DFT results

| formula | space group | functional | wavelength of the reflectance dip [nm] | reflectivity at the dip wavelength [%] |
|---|---|---|---|---|
| ScHf4S8 | R-3m | r²SCAN | 630 | 11 |
| Ca-Pd-Ga-Sn compound Ca2Pd3Ga4Sn | P-4m2, tetragonal | r²SCAN | 400 | 44 |
| strontium palladium silicide (SrPd4Si12) | Im-3, cubic | r²SCAN | 680 | 51 |
| LaSnOS2 | P4/nmm, tetragonal | r²SCAN | 460 | 20 |
| Cu3SeS2 | Cmcm | r²SCAN | 660 | 15 |
| LaSiAs3 | Pbca, orthorhombic | r²SCAN | 630 | 25 |
| Ba-Rh-Ag compound Ba2RhAg | Amm2, orthorhombic | r²SCAN | 490 | 47 |
| strontium gold germanide (SrAu6Ge2) | P4/mmm, tetragonal | r²SCAN | 580 | 58 |
| La5In4Al | P4/mmm | r²SCAN | 620 | 56 |
| Ca-Sc-Mg compound Ca5ScMg6 | Immm, orthorhombic | r²SCAN | 470 | 52 |
| Sc2PdGe2 | P4/mbm | r²SCAN | 520 | 44 |
| PdZn3Al12 | P4/mmm | r²SCAN | 650 | 79 |
| Ta-Nb-Pd compound Ta2NbPd8 | C2/m, monoclinic | r²SCAN | 450 | 53 |
| Ca3Cu2Si3 | Cmcm | r²SCAN | 720 | 44 |
| Ti3Fe4Zn | P4/mmm | r²SCAN | 480 | 47 |
| Sc-Rh-Zn compound Sc2RhZn16 | R3m, rhombohedral | r²SCAN | 500 | 53 |
| magnesium tantalum nitride (MgTaN2) | I41/amd, tetragonal | r²SCAN | 480 | 17 |
| silver niobium selenide (AgNbSe2) | P63/mmc, hexagonal | r²SCAN | 520 | 28 |
| Zn-Al compound ZnAl | R-3m, rhombohedral | r²SCAN | 610 | 75 |
| Li-Mg-Au-Sn compound LiMgAuSn | F-43m, cubic | r²SCAN | 740 | 51 |
| Y6RuRh5 | Cmmm | r²SCAN | 420 | 35 |
| Ca-Mg-Zn compound CaMgZn10 | Pmmm, orthorhombic | r²SCAN | 610 | 65 |
| La4IrTeS2 | P2/m, monoclinic | r2SCAN+rVV10 | 650 | 22 |
| Mg2Ag3Ga2 | C2/m | r²SCAN | 650 | 60 |
| protactinium beryllium boride (Pa2BeB10) | Pbam, orthorhombic | r²SCAN | 550 | 36 |
| La-Rh-Ag-Bi compound La2RhAgBi4 | P-4m2, tetragonal | r2SCAN+rVV10 | 480 | 42 |
| Sr-Pt-Au compound Sr2PtAu | Amm2, orthorhombic | r²SCAN | 500 | 39 |
| Y3Mg3Ir2Cu | P-62m | r²SCAN | 460 | 55 |
| strontium silver silicide (SrAgSi2) | Cmcm, orthorhombic | r²SCAN | 480 | 39 |
| Sr-Ni-Ga compound SrNiGa2 | Cmcm, orthorhombic | r²SCAN | 500 | 37 |
| RhPd4Al5 | P4/mmm | r²SCAN | 470 | 21 |
| La8RhIr3Au3 | R-3m | r²SCAN | 440 | 38 |